Simulation summary

TaNb2MoCo12 in I4mm, neutral Ta-on-Co antisite (site 1 of 4), 32-atom cell, from the pure elements by PET-OMat-S (machine-learned potential) → defect formation energy 1.0 eV
tetragonal Ba2S in P4/nmm, neutral S self-interstitial (S(i)), 24-atom cell, Ba-rich by rev-vdW-DF2 (remark: doubtful: it includes the strain energy of another functional's geometry) → defect formation energy 0.1 eV
ZrPd14Sn in P4/mmm, neutral Pd vacancy (site 1 of 5), 32-atom cell, from the pure elements by SevenNet-l3i5 (machine-learned potential) → defect formation energy 1.1 eV
orthorhombic ScInN2 in Pmmm, neutral N vacancy (V(N)) (next to 6 Sc), 24-atom cell, from the pure elements by TM (remark: doubtful: it includes the strain energy of another functional's geometry) → defect formation energy 4.4 eV
tetragonal Y2AgGa9 in P4/mmm, neutral Ga vacancy (V(Ga)) (site 1 of 4), 24-atom cell, from the pure elements by MACE-MPA-0 (machine-learned potential) → defect formation energy 0.2 eV
alpha-trilithium antimonide, neutral Li vacancy (V(Li)) (11-fold site), under +2.4% of biaxial strain in the (0001) plane, 24-atom cell, Sb-rich by WC (remark: doubtful: it includes the strain energy of another functional's geometry) → defect formation energy 0.8 eV
rhombohedral Zn3InAlSe6 in R3, neutral Zn vacancy (V(Zn)), 33-atom cell, from the pure elements by SCAN+rVV10 (remark: doubtful: it includes the strain energy of another functional's geometry) → defect formation energy 2.5 eV
monoclinic Ni3Fe in Cm, neutral C in an interstitial position (C(i)), 32-atom cell, Ni-rich by DFT-LDA (remark: doubtful: it includes the strain energy of another functional's geometry) → defect formation energy 0.3 eV
orthorhombic AgCu7 in Cmmm, neutral Cu vacancy (V(Cu)) (site 3 of 3), 32-atom cell, Cu-rich by AM05 (remark: doubtful: it includes the strain energy of another functional's geometry) → defect formation energy 1.2 eV
trigonal Ta5NbC6 in P-3m1, neutral B in an interstitial position (B(i)), 48-atom cell, from the pure elements by r2SCAN meta-GGA → defect formation energy 3.6 eV
tetragonal Na2PdH4 in I4/mmm, neutral Na vacancy (V(Na)), 28-atom cell, from the pure elements by r2SCAN meta-GGA → defect formation energy 4.0 eV
monoclinic Zr7C3N4 in Cm, neutral C vacancy (V(C)) (site 2 of 3), 42-atom cell, from the pure elements by DFT (PBEsol) → defect formation energy 1.6 eV
CaMgSn6 in P4/mmm, neutral Ca-on-Mg antisite, 32-atom cell, from the pure elements by PET-OMAD-S (machine-learned potential) → defect formation energy -1.5 eV
tetragonal Hf3ZrRh2 in P4/mmm, neutral Rh vacancy (V(Rh)), 24-atom cell, from the pure elements by HSE06 hybrid DFT (remark: doubtful: it includes the strain energy of another functional's geometry) → defect formation energy 2.9 eV
triclinic MgCdZn8Te10 in P1, neutral Te vacancy (V(Te)) (site 6 of 10), 40-atom cell, from the pure elements by r2SCAN+D4 (remark: doubtful: it includes the strain energy of another functional's geometry) → defect formation energy 3.7 eV
hexagonal Sc5As3 in P6_3/mcm, neutral As self-interstitial (As(i)), 32-atom cell, As-rich by PET-OMat-S (machine-learned potential) → defect formation energy -1.3 eV
HfTaNbN3 in P3m1, neutral Ta vacancy (site 2 of 2), 48-atom cell, from the pure elements by BEEF-vdW (remark: doubtful: it includes the strain energy of another functional's geometry) → defect formation energy 1.6 eV
rhombohedral TiTa2VC3 in R3m, neutral Ta self-interstitial (Ta(i)), 28-atom cell, from the pure elements by HSE06 hybrid DFT (remark: doubtful: it includes the strain energy of another functional's geometry) → defect formation energy 5.0 eV
orthorhombic W2VReS8 in Pmm2, neutral vanadium antisite on the W site (site 1 of 2), 24-atom cell, from the pure elements by r2SCAN+D3(BJ) → defect formation energy -0.2 eV
tetragonal Mg8In in I4/mmm, neutral Mg vacancy (V(Mg)) (next to 1 In and 11 Mg), 27-atom cell, Mg-rich by DFT-LDA (remark: doubtful: it includes the strain energy of another functional's geometry) → defect formation energy 1.0 eV
monoclinic Mg2BrI3 in Pm, neutral I vacancy (V(I)) (site 3 of 3), 24-atom cell, from the pure elements by SCAN+rVV10 (remark: doubtful: it includes the strain energy of another functional's geometry) → defect formation energy 3.7 eV
tetragonal Ir3Pt in P4/mmm, neutral Ir vacancy (V(Ir)) (next to 12 Ir), 48-atom cell, Ir-rich by rev-vdW-DF2 (remark: doubtful: it includes the strain energy of another functional's geometry) → defect formation energy 1.9 eV
cubic HfRhNiSn in F-43m, neutral Rh antisite on the Hf site (Rh(Hf)), 32-atom cell, from the pure elements by r2SCAN meta-GGA → defect formation energy 2.1 eV
monoclinic W4STe7 in Pm, neutral S antisite on the Te site (S(Te)) (site 5 of 7), 24-atom cell, from the pure elements by r2SCAN+rVV10 → defect formation energy -1.2 eV